Simulation summary

| Crystal | Space group | Case | Functional | Remark | Result |
|---|---|---|---|---|---|
| BaSnZnSb2 | Cmc21, orthorhombic | - | r2SCAN | - | formation energy per atom -0.5 eV per atom |
| BeCu2I4 | I-42m | (101) surface, 5.3 Å film | HSE06 | - | avg. NN distance r_NN 2.446 Å; film thickness (nucleus to nucleus) 3.832 Å; minimum interatomic distance 2.377 Å |
| KAuHgS2 | P-1, triclinic | - | PBEsol | - | a-axis lattice constant 5.468 Å; lattice parameter b 6.706 Å; lattice parameter c 7.312 Å |
| Rh2CoSe6 | C2/m, monoclinic | - | HISS | - | N(E) within ~0.2 eV of E_F 0.175 states/eV per atom |
| LiNiF3 | R-3, rhombohedral | Ni(Li)^{0} defect, 40 atoms per supercell | PBEsol | doubtful: the moment doesn't fit the electron count, so bands are partly filled on this k-mesh | total magnetic moment per cell 1.447 Bohr magnetons; largest local magnetic moment (spin contribution) 1.546 Bohr magnetons |
| Ir5Sn7 | I4mm, tetragonal | Sb(Sn) defect (site 2 of 3), 1 in every 21 substituted | vdW-DF | doubtful: it includes the strain energy of another functional's geometry | substitution energy 0.1 eV |
| GdTe3 | - | Br substituting for Te (6-fold site) in a sheet, 1 in 24 | r2SCAN | doubtful | spin polarization ratio near the Fermi energy 3.16 % |
| ZrIn2Ga | I4/mmm, tetragonal | Zr(In)^{0} defect, 36 atoms per supercell | HSE06 | - | N(E) within ~0.4 eV of E_F 0.291 states/eV per atom |